Computed values

| Crystal | System | Functional | Remark | Zinc-67 isotropic hyperfine constant [MHz] | Principal value of A(⁶⁷Zn) with the smallest magnitude [MHz] | Principal ⁶⁷Zn hyperfine coupling constant of intermediate magnitude [MHz] | Principal ⁶⁷Zn hyperfine coupling constant of largest magnitude [MHz] |
|---|---|---|---|---|---|---|---|
| indium zinc oxide (amorphous, 1 In per 3 Zn) | Zn atom (neighbours O at 1.85, 1.87 and 2.04 Å; nearest metal Zn at 2.87 Å; 2.71 Å from the defect) at an O vacancy holding one H (charge 0; as H on metal; the missing O was bonded to 4 Zn; nearest metals Zn at 1.9 Å, Zn at 2.1 Å, Zn at 2.1 Å, Zn at 2.7 Å and Zn at 3.3 Å) | r2SCAN | not checked against measurements; a learned potential made the glass; the structure isn't a minimum in HSE06; it may ionize in a larger cell; the isotropic part lacks core polarization; this form is never the stable one in HSE06 | 95.0 | 86.0 | 91.0 | 109 |
| amorphous In-Ga-Zn oxide (In:Ga:Zn = 1:4:1) | Zn atom (neighbours O at 1.95, 1.99 and 2.07 Å; nearest metal Ga at 2.84 Å; 1.66 Å from the defect) at an O vacancy (charge +1; the missing O was bonded to 2 Ga and 1 Zn; nearest metals Ga at 1.7 Å, Zn at 1.7 Å, Ga at 2.9 Å, Ga at 3.1 Å and Ga at 3.3 Å) | r2SCAN | not checked against measurements; a learned potential made the glass; the isotropic part lacks core polarization; this form is never the stable one in HSE06 | 93.0 | 85.0 | 91.0 | 104 |
| gallium zinc oxide (amorphous, 1 Ga per 5 Zn) | Zn atom (neighbours O at 1.94, 1.95 and 2.00 Å; nearest metal Zn at 2.51 Å; 2.19 Å from the defect) at an O vacancy holding one H (charge 0; as H on metal; the missing O was bonded to 5 Zn; nearest metals Zn at 2.0 Å, Zn at 2.2 Å, Zn at 2.2 Å, Zn at 2.4 Å and Zn at 2.5 Å) | r2SCAN | not checked against measurements; a learned potential made the glass; it may ionize in a larger cell; the isotropic part lacks core polarization; this form is never the stable one in HSE06 | 216 | 205 | 210 | 233 |
| gallium zinc oxide (amorphous, 2 Ga per 1 Zn) | Zn atom (neighbours O at 1.88, 1.90 and 1.92 Å; nearest metal Ga at 2.69 Å; 3.62 Å from the defect) at an O vacancy holding one H (charge 0; as H on metal; the missing O was bonded to 3 Ga; nearest metals Ga at 2.2 Å, Ga at 2.3 Å, Ga at 2.4 Å, Ga at 2.7 Å and Zn at 3.0 Å) | HSE06 on r2SCAN geometries | not checked against measurements; a learned potential made the glass; the isotropic part lacks core polarization; this form is never the stable one in HSE06 | 38.4 | 30.7 | 33.3 | 51.4 |
| indium zinc oxide (amorphous, 1 In per 2 Zn) | Zn atom (neighbours O at 1.87, 2.00 and 2.03 Å; nearest metal Zn at 2.75 Å; 1.94 Å from the defect) with the most spin in its sphere at an O vacancy with one H 2.7 Å away (charge 0; as H on metal; the missing O was bonded to 1 In and 3 Zn; the metals nearest to the vacant site are Zn at 1.8 Å, Zn at 1.9 Å, Zn at 1.9 Å, In at 2.6 Å and In at 2.9 Å) | HSE06 on r2SCAN geometries | not checked against measurements; a learned potential made the glass; it may ionize in a larger cell; the isotropic part lacks core polarization; this form is never the stable one in HSE06 | 309 | 297 | 300 | 331 |
| amorphous mixed oxide of indium, gallium and zinc in the atomic proportions 5:1:6 | Zn atom (neighbours O at 1.93, 1.96, 2.02 and 2.07 Å; nearest metal In at 2.86 Å; 4.72 Å from the defect) at an O vacancy with one H 2.4 Å away (charge 0; as H on metal; the missing O was bonded to 2 In and 2 Zn; the metals nearest to the vacant site are In at 1.8 Å, In at 2.0 Å, In at 2.5 Å, Zn at 2.5 Å and Zn at 2.8 Å) | r2SCAN | not checked against measurements; a learned potential made the glass; it may ionize in a larger cell; the isotropic part lacks core polarization; this form is never the stable one in HSE06 | 15.1 | 14.3 | 14.6 | 16.4 |